PaLi3O4 (Pm-3n, no. 223) was studied in DFT (r2SCAN), where its calculated direct band gap equals 2.36 eV.

Within DFT (r2SCAN), TaHfLaO6 (P212121, no. 19) is found to have a calculated direct band gap of 4.53 eV.